First-principles data

Crystal & Symmetry & System & Method & Remark & Hole mass (harmonic mean over directions) [m_e] \\
\hline
RuIn3 & P42/mnm & +1.5% uniaxial strain along [001] & DFT (PBEsol) & doubtful: the gap is so narrow that the bands may be inverted & 0.318 \\
ordered In$_{0.5}$Al$_{0.5}$P & No. 115 & - & DFT (PBEsol) & - & 0.246 \\
Na$_4$O$_5$Te & No. 2 & -3.6% biaxial strain in the (100) plane & DFT (PBE) & doubtful & 6.748 \\
CaHf$_2$O$_6$Pb & No. 123 & - & DFT (PBE) & - & 0.513 \\